DFT-r2SCAN predicts that the Mg-P pair (Mg on Cu's site and P on Cu's site) in Cu (space group Fm-3m) (108-site supercell, 2.67 Å apart, on lattice sites 2.53 Å apart, sharing 4 host neighbours) has a relaxation volume difference ΔΩ_rel (pair minus sum of isolated defects) of 0.7 Å3, a maximum displacement d_max of the host atoms of 0.07 Å, a net Bader charge of magnesium of 1.54 e, a shortest magnesium-copper distance of 2.57 Å, a distance of the magnesium atom from its nominal lattice position of 0.01 Å and a net Bader charge of phosphorus of -0.69 e.